Calculated properties

β-Ga2O3, Sb substituting for Ga, octahedral Ga position, charge q = 0, defect density 1e20 cm⁻³ by PBEsol (partly with r2SCAN force constants) + T-matrix and Boltzmann transport (remark: the same calculation in r2SCAN missed its lab check) -> defect contribution to the mean phonon scattering rate at 1.5 THz 100 ns⁻¹, defect contribution to the mean phonon scattering rate at 2 THz 43 ns⁻¹, defect contribution to the mean phonon scattering rate at 3 THz 93 ns⁻¹, defect contribution to the mean phonon scattering rate at 4 THz 78 ns⁻¹, defect contribution to the mean phonon scattering rate at 6 THz 75 ns⁻¹
InP, Y substituting for In, neutral charge state, defect density 1×10²⁰ cm⁻³ by HSE06 (partly with r2SCAN force constants) + T-matrix and Boltzmann transport (remark: the same calculation in r2SCAN missed its lab check) -> defect contribution to the mean phonon scattering rate at 0.5 THz 0.094 ns⁻¹, defect contribution to the mean phonon scattering rate at 1 THz 2.2 ns⁻¹, defect contribution to the mean phonon scattering rate at 1.5 THz 25 ns⁻¹, defect contribution to the mean phonon scattering rate at 2 THz 41 ns⁻¹, defect contribution to the mean phonon scattering rate at 3 THz 11 ns⁻¹
4H-SiC, F substituting for C, 4H, hexagonal carbon site, +3 charge state, defect density 1e20 cm⁻³, electron-phonon scattering neglected by r2SCAN + T-matrix and Boltzmann transport (remark: this method missed its lab check on dopants that give free carriers; the defect's scattering is probably a little low; rough, as a distortion around the defect is nearly unstable) -> defect contribution to the mean phonon scattering rate at 2 THz 0.83 ns⁻¹, defect contribution to the mean phonon scattering rate at 3 THz 16 ns⁻¹, defect contribution to the mean phonon scattering rate at 4 THz 210 ns⁻¹, defect contribution to the mean phonon scattering rate at 6 THz 56 ns⁻¹, defect contribution to the mean phonon scattering rate at 8 THz 110 ns⁻¹, defect contribution to the mean phonon scattering rate at 12 THz 79 ns⁻¹
rhombohedral GaInZnO4 [R3m], Sc substituting for Ga, ordered model, charge q = 0, n_def = 1×10²⁰ cm⁻³ by HSE06 (partly with r2SCAN force constants) + T-matrix and Boltzmann transport (remark: the same calculation in r2SCAN missed its lab check; the real, disordered material conducts heat much less well) -> defect contribution to the mean phonon scattering rate at 0.5 THz 0.0016 ns⁻¹, defect contribution to the mean phonon scattering rate at 1 THz 0.025 ns⁻¹, defect contribution to the mean phonon scattering rate at 1.5 THz 0.13 ns⁻¹, defect contribution to the mean phonon scattering rate at 2 THz 0.46 ns⁻¹, defect contribution to the mean phonon scattering rate at 3 THz 11 ns⁻¹, defect contribution to the mean phonon scattering rate at 4 THz 4.2 ns⁻¹
GaN, B substituting for N, defect charge +4, off-center B resembling an interstitial next to a vacancy, scattering by free carriers excluded, 1e20 defects per cm³ by HSE06 (partly with r2SCAN force constants) + T-matrix and Boltzmann transport (remark: the same calculation in r2SCAN missed its lab check on dopants that give free carriers; the defect's scattering is probably a little low; from a small supercell, whose images affect the defect strongly; the force constants are rough) -> defect contribution to the mean phonon scattering rate at 1 THz 0.72 ns⁻¹, defect contribution to the mean phonon scattering rate at 1.5 THz 6.4 ns⁻¹, defect contribution to the mean phonon scattering rate at 2 THz 87 ns⁻¹, defect contribution to the mean phonon scattering rate at 3 THz 230 ns⁻¹, defect contribution to the mean phonon scattering rate at 4 THz 140 ns⁻¹, defect contribution to the mean phonon scattering rate at 6 THz 180 ns⁻¹
GaP, La substituting for Ga, neutral charge state, defect density 1×10²⁰ cm⁻³ by HSE06 (partly with r2SCAN force constants) + T-matrix and Boltzmann transport (remark: the same calculation in r2SCAN missed its lab check; from a small supercell, whose images affect the defect strongly) -> defect contribution to the mean phonon scattering rate at 0.5 THz 0.21 ns⁻¹, defect contribution to the mean phonon scattering rate at 1 THz 36 ns⁻¹, defect contribution to the mean phonon scattering rate at 1.5 THz 33 ns⁻¹, defect contribution to the mean phonon scattering rate at 2 THz 36 ns⁻¹, defect contribution to the mean phonon scattering rate at 3 THz 78 ns⁻¹
C [Fd-3m], Co on C's site, charge +1, no free-carrier scattering, 1e20 defects/cm³ by HSE06 (partly with r2SCAN force constants) + T-matrix and Boltzmann transport (remark: the same calculation in r2SCAN missed its lab check on dopants that give free carriers; from a small supercell, whose images affect the defect strongly) -> defect contribution to the mean phonon scattering rate at 4 THz 1.3 ns⁻¹, defect contribution to the mean phonon scattering rate at 6 THz 21 ns⁻¹, defect contribution to the mean phonon scattering rate at 8 THz 730 ns⁻¹, defect contribution to the mean phonon scattering rate at 12 THz 56 ns⁻¹, defect contribution to the mean phonon scattering rate at 16 THz 87 ns⁻¹, defect contribution to the mean phonon scattering rate at 24 THz 100 ns⁻¹
zinc blende Ge0.5Si0.5, In substituting for Ge, ordered structure, -1 charge state, defect concentration 1×10²⁰ cm⁻³, electron-phonon scattering neglected by r2SCAN + T-matrix and Boltzmann transport (remark: this method missed its lab check on dopants that give free carriers; the real, disordered material conducts heat much less well) -> defect contribution to the mean phonon scattering rate at 0.5 THz 0.0074 ns⁻¹, defect contribution to the mean phonon scattering rate at 1 THz 0.15 ns⁻¹, defect contribution to the mean phonon scattering rate at 1.5 THz 1.3 ns⁻¹, defect contribution to the mean phonon scattering rate at 2 THz 19 ns⁻¹, defect contribution to the mean phonon scattering rate at 3 THz 73 ns⁻¹, defect contribution to the mean phonon scattering rate at 4 THz 49 ns⁻¹